First-principles data

At the r2SCAN+rVV10 level, Ag$_{3}$Br$_{3}$F [Cmcm, no. 63] shows a distance between the nearest silver and fluorine atoms of 2.18 Å and a distance between the nearest silver and bromine atoms of 2.70 Å.